Computed values

Q: What does DFT-LDA give for the neutral gallium vacancy in Sc2Ga2Al in P4/mbm (30 atoms per supercell, pure elements as reference) (remark: doubtful: it includes the strain energy of another functional's geometry)?
A: The defect formation energy is 2.04 eV.

Task: estimate the r2SCAN+D3(BJ) result for the (100) facet of InBi in P4/nmm (12.2-Å-thick slab) (remark: doubtful: it includes the strain energy of another functional's geometry).
Answer: specific surface energy 0.65 J/m^2